Calculated properties

Hf₃Pt₂NiAl₃ (space group No. 189) by MS2 -> near-Fermi-level density of states (DOS, window half-width ≈ 0.2 eV) 0.292 states/eV per atom
VSe (space group P63/mmc), +2.4% uniaxial strain along [1-100], other dimensions held by DFT-r2SCAN (remark: not the ground state) -> near-Fermi-level density of states (DOS, window half-width ≈ 0.2 eV) 0.068 states/eV per atom, spin polarisation in the vicinity of the Fermi level 40.38 %, maximum site-projected spin moment 2.730 μ_B, E(ε) − E(0) 4.503 meV per atom, uniaxial normal stress (compression negative) 3.106 GPa